Simulation summary

According to DFT (r2SCAN), rhombohedral ordered Sr₀.₅Ca₀.₅TiF₆ in R-3m, No. 166 (remark: doubtful: the cell and its end members may not have kept one structure) has an E_mix (ref. SrTiF₆ and CaTiF₆, both R-3m) of -2.268 meV per atom. At the DD-r2SCANH level, Au substituting for Mg (site 2 of 2) in Mg2ZnWO6 in R3 (1 in 8) shows a computed maximum gap around the Fermi energy of 1.894 eV, a computed energy separation between the highest filled and lowest empty states of 0.000 eV, a M_tot per cell of 1 μ_B and a maximum site-projected spin moment of 0.569 μ_B. At the hybrid DFT (HSE06) level, the tetragonal intermetallic ScZrIn (100) surface in I4mm, No. 107 (4.9 Å thick film) shows a density of states within about 0.2 eV of the Fermi energy of 0.924 states/eV per atom. According to DFT (PBEsol), the monoclinic indium gallium selenide InGaSe₃ (010) surface in Cc, No. 9 (17.9 Å thick film) has a computed bandgap of 1.06 eV.